Computed values

We ran HSE06 on r²SCAN geometries on an In atom (bonded to 6 O at 2.05 to 2.41 Å) in reduced-density amorphous InGaZnO4 (ρ = 5.24 g cm⁻³) (sample 3, generated by quenching, no defect introduced) (remark: such values missed their lab check, which had only other elements; a learned potential made the glass) and found that its ¹¹⁵In quadrupole coupling C_Q (eQV_zz/h) is 252 MHz.